According to r2SCAN + Landauer transport, H at the bcc Mo Σ19(116)[1-10] STGB (interstitial occupancy, solute areal density of 3.27×10¹⁴ cm⁻²) (remark: this method missed its lab check on pure metals' clean boundaries; may not be converged) has a specific resistance added to the clean boundary's of -0.037 fΩ m², a specific resistance of 0.814 fΩ m², a mean electron reflection probability of 50.2 % and a Landauer conductance per area of 0.6170 ×10¹⁵ S/m².